First-principles data

non-crystalline InGaZnO4 formed by cooling at 3 kelvin per picosecond, O atom (bonded to 1 In, 1 Ga and 2 Zn; 2.88 Å from the defect) at interstitial H (charge -1; as H on metal; nearest metals In at 1.7 Å, Zn at 2.5 Å, Ga at 2.7 Å, Ga at 2.7 Å and Ga at 3.6 Å)
functional: LAK on r2SCAN geometries
remark: such values missed their lab check; a learned potential made the glass; usually not the lowest form at this charge; includes a lasting rearrangement of the glass
quadrupole coupling C_Q of ¹⁷O: 2.71 MHz

amorphous In-Zn-O with In:Zn = 1:1, O atom (bonded to 3 In and 1 Zn at 2.05 to 2.17 Å), pristine, quenched model 3
functional: r2SCAN with semicore states
remark: such values missed their lab check; a learned potential made the glass
quadrupole coupling C_Q of ¹⁷O: 2.46 MHz

a-InGaZnO (In:Ga:Zn = 5:1:3), O atom (bonded to 2 In and 2 Zn at 1.95 to 2.19 Å) (the higher in coupling of 2 such), pristine, quenched model 2
functional: r2SCAN with semicore states
remark: such values missed their lab check; a learned potential made the glass
quadrupole coupling C_Q of ¹⁷O: -1.16 MHz

amorphous Ga-Zn oxide (Ga:Zn = 1:5), O atom (bonded to 4 Zn; 3.20 Å from the defect) at interstitial H (charge -1; as H on metal; nearest metals Zn at 1.6 Å, Zn at 1.7 Å, Zn at 2.2 Å, Zn at 2.8 Å and Zn at 3.2 Å)
functional: LAK on r2SCAN geometries
remark: such values missed their lab check; a learned potential made the glass; usually not the lowest form at this charge; includes a lasting rearrangement of the glass
quadrupole coupling C_Q of ¹⁷O: 1.32 MHz

amorphous In-Zn-O with In:Zn = 1:5, O atom (bonded to 1 In and 3 Zn; 2.61 Å from the defect) at interstitial H (charge -1; as H on metal; nearest metals Zn at 1.6 Å, In at 2.1 Å, Zn at 2.6 Å, Zn at 3.2 Å and Zn at 3.2 Å)
functional: r2SCAN meta-GGA
remark: such values missed their lab check; a learned potential made the glass; usually not the lowest form at this charge
quadrupole coupling C_Q of ¹⁷O: -1.69 MHz
field-gradient asymmetry η: 0.83

amorphous In-Ga-O with In:Ga = 3:1, O atom (bonded to 3 In and 1 Ga; 2.81 Å from the defect) at an O vacancy holding one H (charge -1; as H on metal; the missing O was bonded to 3 In and 1 Ga; nearest metals In at 2.0 Å, Ga at 2.1 Å, In at 2.5 Å, In at 3.3 Å and In at 3.6 Å)
functional: r2SCAN meta-GGA
remark: such values missed their lab check; a learned potential made the glass; it may ionize in a larger cell; metals trap two of the electrons, and in HSE06 such forms are almost never as stable as charge +1; includes a lasting rearrangement of the glass
quadrupole coupling C_Q of ¹⁷O: 2.64 MHz
field-gradient asymmetry η: 0.37

amorphous In-Ga-Zn oxide (In:Ga:Zn = 1:3:6), O atom (bonded to 2 Ga and 1 Zn; 3.42 Å from the defect) at an O vacancy (charge 0; the missing O was bonded to 1 Ga and 3 Zn; nearest metals Zn at 1.5 Å, Zn at 1.6 Å, Zn at 1.9 Å, Ga at 2.6 Å and Zn at 3.1 Å)
functional: r2SCAN meta-GGA
remark: such values missed their lab check; a learned potential made the glass; includes a lasting rearrangement of the glass
quadrupole coupling C_Q of ¹⁷O: -4.52 MHz
field-gradient asymmetry η: 0.74

a-InGaZnO (In:Ga:Zn = 2:1:1), O atom (bonded to 2 In and 2 Zn; 3.41 Å from the defect) at interstitial H (charge -1; as H on metal; nearest metals In at 1.8 Å, In at 2.3 Å, Zn at 2.4 Å, Zn at 3.0 Å and Zn at 3.1 Å)
functional: LAK on r2SCAN geometries
remark: such values missed their lab check; a learned potential made the glass; usually not the lowest form at this charge
quadrupole coupling C_Q of ¹⁷O: -2.58 MHz

glassy In2O3, O atom (bonded to 4 In; 3.99 Å from the defect) at an O vacancy (charge 0; the missing O was bonded to 3 In; nearest metals In at 1.5 Å, In at 1.8 Å, In at 3.0 Å, In at 3.6 Å and In at 3.7 Å)
functional: LAK on r2SCAN geometries
remark: such values missed their lab check; a learned potential made the glass
quadrupole coupling C_Q of ¹⁷O: -2.87 MHz

amorphous In-Ga-Zn oxide (In:Ga:Zn = 2:2:1), O atom (bonded to 1 Ga and 2 Zn at 1.85 to 2.00 Å), defect-free, quenched sample 7
functional: r2SCAN with semicore states
remark: such values missed their lab check; a learned potential made the glass
quadrupole coupling C_Q of ¹⁷O: 3.38 MHz

a-InGaZnO (In:Ga:Zn = 1:1:4), O atom (bonded to 1 Ga and 3 Zn at 1.87 to 2.06 Å), pristine, quenched model 4
functional: HSE06 on r2SCAN geometries
remark: such values missed their lab check; a learned potential made the glass
quadrupole coupling C_Q of ¹⁷O: -3.48 MHz

a-InGaZnO (In:Ga:Zn = 4:1:1), O atom (bonded to 3 In and 1 Ga; 2.97 Å from the defect) at an O vacancy holding two H (charge +2; as one H on metal and a hydroxyl; the missing O was bonded to 2 In, 1 Ga and 1 Zn; nearest metals In at 1.6 Å, Ga at 2.4 Å, In at 2.5 Å, Zn at 2.8 Å and In at 3.7 Å)
functional: r2SCAN meta-GGA
remark: such values missed their lab check; a learned potential made the glass
quadrupole coupling C_Q of ¹⁷O: 3.54 MHz
field-gradient asymmetry η: 0.50

a-InGaZnO (In:Ga:Zn = 1:3:2), O atom (bonded to 1 In, 1 Ga and 1 Zn; 3.08 Å from the defect) at an O vacancy (charge 0; the missing O was bonded to 2 In, 1 Ga and 1 Zn; nearest metals In at 1.4 Å, Ga at 1.6 Å, In at 2.5 Å, Zn at 2.6 Å and Ga at 3.7 Å)
functional: r2SCAN meta-GGA
remark: such values missed their lab check; a learned potential made the glass
quadrupole coupling C_Q of ¹⁷O: 4.39 MHz
field-gradient asymmetry η: 0.73

amorphous In-Zn-O with In:Zn = 1:2, O atom (bonded to 2 In and 2 Zn at 1.93 to 2.32 Å), pristine, quenched model 1
functional: HSE06 on r2SCAN geometries
remark: such values missed their lab check; a learned potential made the glass
quadrupole coupling C_Q of ¹⁷O: 1.80 MHz

amorphous In-Zn-O with In:Zn = 2:1, O atom (bonded to 4 In at 2.10 to 2.25 Å), pristine, quenched model 1
functional: r2SCAN with semicore states
remark: such values missed their lab check; a learned potential made the glass
quadrupole coupling C_Q of ¹⁷O: 2.38 MHz

a-InGaZnO (In:Ga:Zn = 10:1:1), O atom (bonded to 2 In and 1 Ga at 1.82 to 2.08 Å), pristine, quenched model 2
functional: r2SCAN meta-GGA
remark: such values missed their lab check; a learned potential made the glass
quadrupole coupling C_Q of ¹⁷O: 4.99 MHz
field-gradient asymmetry η: 0.29

a-InGaZnO (In:Ga:Zn = 3:1:1), O atom (bonded to 4 In; 2.90 Å from the defect) at interstitial H (charge +1; as a hydroxyl; nearest metals In at 2.5 Å, Ga at 2.6 Å, In at 2.7 Å, In at 2.7 Å and In at 2.8 Å)
functional: HSE06 on r2SCAN geometries
remark: such values missed their lab check; a learned potential made the glass
quadrupole coupling C_Q of ¹⁷O: -3.25 MHz

amorphous In-Ga-O with In:Ga = 1:2, O atom (bonded to 3 Ga; to 2 Ga without the defect; 3.29 Å from the defect) at an O vacancy (charge +2; the missing O was bonded to 2 In and 2 Ga; nearest metals In at 2.1 Å, Ga at 2.4 Å, Ga at 2.5 Å, In at 2.5 Å and Ga at 3.6 Å)
functional: HSE06 on r2SCAN geometries
remark: such values missed their lab check; a learned potential made the glass
quadrupole coupling C_Q of ¹⁷O: 5.46 MHz

a-InGaZnO (In:Ga:Zn = 2:1:2), O atom (neighbours Zn at 1.97 Å (which has 3 O), Zn at 2.00 Å (4 O), Zn at 2.00 Å (5 O), In at 2.29 Å (5 O); 2.99 Å from the defect) at an O vacancy holding one H (charge +1; as H on metal; the missing O was bonded to 1 In, 1 Ga and 1 Zn; nearest metals Ga at 1.8 Å, Zn at 1.9 Å, In at 2.2 Å, In at 3.5 Å and Ga at 3.5 Å)
functional: r2SCAN meta-GGA
remark: such values missed their lab check; a learned potential made the glass
quadrupole coupling C_Q of ¹⁷O: -3.37 MHz
field-gradient asymmetry η: 0.63

a-InGaZnO (In:Ga:Zn = 3:1:2), O atom (bonded to 1 In and 2 Zn; 3.61 Å from the defect) at interstitial H (charge -1; as a hydroxyl; nearest metals Zn at 2.4 Å, Zn at 2.4 Å, Zn at 2.5 Å, In at 2.8 Å and In at 2.9 Å)
functional: HSE06 on r2SCAN geometries
remark: such values missed their lab check; a learned potential made the glass; metals trap two of the electrons, and in HSE06 such forms are almost never as stable as charge +1
quadrupole coupling C_Q of ¹⁷O: 2.89 MHz

amorphous Ga-Zn-O with Ga:Zn = 5:1, O atom (bonded to 3 Ga; 3.68 Å from the defect) at interstitial H (charge -1; as H on metal; nearest metals Ga at 1.5 Å, Ga at 1.8 Å, Ga at 3.0 Å, Ga at 3.1 Å and Ga at 3.2 Å)
functional: LAK on r2SCAN geometries
remark: such values missed their lab check; a learned potential made the glass; usually not the lowest form at this charge
quadrupole coupling C_Q of ¹⁷O: 5.72 MHz

amorphous Ga-Zn oxide (Ga:Zn = 1:2), O atom (bonded to 1 Ga and 3 Zn; 2.76 Å from the defect) at an O vacancy holding one H (charge -1; as H on metal; the missing O was bonded to 1 Ga and 3 Zn; nearest metals Zn at 1.5 Å, Zn at 1.6 Å, Zn at 1.8 Å, Zn at 2.0 Å and Zn at 3.3 Å)
functional: HSE06 on r2SCAN geometries
remark: such values missed their lab check; a learned potential made the glass; metals trap two of the electrons, and in HSE06 such forms are almost never as stable as charge +1
quadrupole coupling C_Q of ¹⁷O: -2.07 MHz

a-InGaZnO (In:Ga:Zn = 1:2:1), O atom (bonded to 1 In, 2 Ga and 1 Zn at 1.83 to 2.30 Å), pristine, quenched model 1
functional: HSE06 on r2SCAN geometries
remark: such values missed their lab check; a learned potential made the glass
quadrupole coupling C_Q of ¹⁷O: 2.39 MHz

amorphous In-Ga oxide (In:Ga = 1:1), O atom (bonded to 1 In and 2 Ga; 2.82 Å from the defect) at an O vacancy holding one H (charge +1; as H on metal; the missing O was bonded to 2 In and 1 Ga; nearest metals In at 1.8 Å, In at 2.0 Å, Ga at 2.8 Å, In at 3.6 Å and Ga at 3.7 Å)
functional: LAK on r2SCAN geometries
remark: such values missed their lab check; a learned potential made the glass; includes a lasting rearrangement of the glass
quadrupole coupling C_Q of ¹⁷O: 5.61 MHz